Computed values

Task: estimate the PET-MAD-S 1.6 (machine-learned potential) result for Hf₃Ta₂WN₆ in P3m1.
Answer: atomic volume 10.9 Å3/atom

Task: estimate the MACE-MPA-0+D3(BJ) (machine-learned potential) result for MgZnGa₄O₈ in Amm2.
Answer: atomic volume 9.6 Å3/atom

Q: What does PET-OMat-S (machine-learned potential) give for MnCuCo₄Sn₂ in P4/mmm?
A: The atomic volume is 13.4 Å3/atom.

Task: estimate the PET-OMat-S (machine-learned potential) result for Co₂LiSi in Fm-3m.
Answer: atomic volume 10.2 Å3/atom